Calculated properties

- ZrMo3C2N2(010) surface (No. 12), 4.4 Å thin film: DFT-PBEsol WF 3.9 eV
- NbNiSi(100) surface (No. 62), 9.3 Å thin film: vdW-DF-cx WF 3.0 eV
- Rh2Pt (P-3m1), (0001) surface, 13.2 Å film: TM WF 5.3 eV
- TaCo(010) surface (No. 63), 8.3 Å thin film: SOGGA WF 3.9 eV
- WO2 (Fm-3m), (111) surface, 14.1 Å film: DFT-HSE06 WF 3.5 eV [experimental value: WO2 (P21/c): work function 4.95 eV]
- TaMo2S6, neutral sulfur vacancy (next to 2 Mo and 1 Ta) in a sheet, 27-atom host supercell: DFT-r2SCAN WF 5.7 eV
- Pd2Te3(11-20) surface (No. 166), 8.2 Å thin film: DFT-PBEsol WF 4.7 eV
- SnMoSe4, Cl substituting for Se (next to 2 Mo and 1 Sn) in a sheet, 1 in 24: DFT (LDA) (remark: doubtful) WF 5.7 eV
- Ni3In4 (C2/m), (110) surface, 11.6 Å film: DFT-HSE06 WF 4.0 eV
- MgLaCu2, (10-10) film, about 8 Å thick: DFT-r2SCAN WF 2.9 eV
- Sc2ZrN2(11-20) surface (No. 166), 11.2 Å thin film: r2SCAN+SOC WF 3.1 eV
- Ba5Sr2(11-20) surface (No. 166), 6.8 Å thin film: DFT-PBEsol WF 2.5 eV
- AgInBi (F-43m), (110) surface, 9.6 Å film: PBEsol+D3(BJ) WF 4.1 eV
- Ca2Mg4Zn, (0001) slab, thickness: approx. 15 Å, indexing: ordered cell, substitution: Cd for outermost Mg: DFT (LDA) WF 4.1 eV
- LaPtGe3(100) surface (No. 107), 6.7 Å thin film: TM WF 4.0 eV
- Hf4AlP (I422), (100) surface, 16.3 Å film: DFT (LDA) WF 3.0 eV
- FeB(001) surface (No. 62), 4.0 Å thin film: WC WF 4.9 eV [experimental value: FeB (Pnma): work function 3.6 eV]
- CuZn3Ga (Cmcm), (010) surface, 17.2 Å film: DFT (LDA) WF 4.0 eV
- Pd6ZnIn5(010) surface (No. 12), 6.8 Å thin film: BEEF-vdW (remark: doubtful: the k-mesh, or the interpolation on it, may be too coarse) WF 4.5 eV
- Ti3Sb(100) surface (No. 140), 10.4 Å thin film: DFT (LDA) WF 4.2 eV
- CaNi2Ga(11-20) surface (No. 194), 10.2 Å thin film: DFT-PBEsol WF 3.9 eV
- CrNiN2(110) surface (No. 122), 9.1 Å thin film: DFT (LDA) (remark: doubtful) WF 5.4 eV
- Ca2Ir2In, (100) slab, thickness: approx. 10 Å, indexing: ordered cell, substitution: Ba for outermost Ca: DFT-r2SCAN WF 2.0 eV
- Zr6SnBi2(10-10) surface (No. 189), 20.0 Å thin film: SOGGA WF 3.6 eV